(11-20)-oriented Na4CdAs2 surface in No. 166, slab thickness = 5.1 Å / DFT-HSE06 / ionization energy: 3.44 eV
Ba2OHI, (100) film, about 12 Å thick (on the ordered crystal's own axes), with Pb for the outermost Ba / WC / ionization energy: 4.48 eV
(010)-oriented SrZnO2 surface in No. 33, slab thickness = 10.8 Å / HISS / ionization energy: 5.44 eV
Pb5SnS4Se2 in P-3m1, (10-10) surface, 10.9 Å film / DFT-HSE06 / ionization energy: 5.02 eV
RbAuCdS2 in Pcca, (001) surface, 10.4 Å film / DFT-PBEsol / ionization energy: 3.73 eV
(010)-oriented Hg3STe2 surface in No. 36, slab thickness = 7.7 Å / r2SCAN+D3(BJ) / ionization energy: 5.28 eV
HfNAt in No. 59, sheet, 1 monolayer / r2SCAN+D3(BJ) / ionization energy: 5.32 eV
ordered BiSbS1.5Te1.5 in No. 10, sheet, 3 ML / HSE06+D3 / ionization energy: 5.27 eV
(100)-oriented Ca2ZnO3 surface in No. 71, slab thickness = 9.7 Å / r2SCAN+D3(BJ)-ATM / ionization energy: 4.00 eV
(110)-oriented Ca2Ge3O8 surface in No. 12, slab thickness = 15.4 Å / OFR2 / ionization energy: 6.62 eV
In3P2As in C2, (100) surface, 6.3 Å film / r2SCAN+D3(BJ) / ionization energy: 5.31 eV
(11-20)-oriented ordered CaAuP0.5Sb0.5 surface in No. 156, slab thickness = 4.4 Å / rev-vdW-DF2 / ionization energy: 3.75 eV